Crystal, Symmetry, Case, Theory, Result
WMoTe₄ (tungsten molybdenum telluride), "P-6m2, hexagonal", biaxially strained by -1.6% in the (0001) plane, rev-vdW-DF2, length of lattice vector a 3.478 Å; lattice parameter c 14.21 Å; density ρ 8.816 g/cc; average distance from each atom to its closest neighbor 2.725 Å; smallest first-neighbour distance of tungsten 2.728 Å; distance from W to its farthest first-shell neighbor 2.728 Å
Ti₃Co₂Ge₂Si, "Cmcm, orthorhombic", -, GGA-PBE, length of lattice vector a 3.832 Å; cell parameter along the b axis 9.435 Å; lattice parameter c 12.68 Å
YSc₂InN₄ (yttrium scandium indium nitride), "I-4m2, tetragonal", -3% [001] uniaxial strain, GGA-PBEsol, length of lattice vector a 4.667 Å; lattice parameter c 8.964 Å; density ρ 5.949 g/cc; average distance from each atom to its closest neighbor 2.200 Å; smallest first-neighbour distance of indium 2.328 Å; distance from In to its farthest first-shell neighbor 2.335 Å
Ta3VO10, Pm, at 20 GPa, r²SCAN, length of lattice vector a 3.789 Å; cell parameter along the b axis 3.683 Å; lattice parameter c 12.39 Å; density ρ 7.240 g/cc; average distance from each atom to its closest neighbor 1.821 Å; smallest first-neighbour distance of vanadium 1.603 Å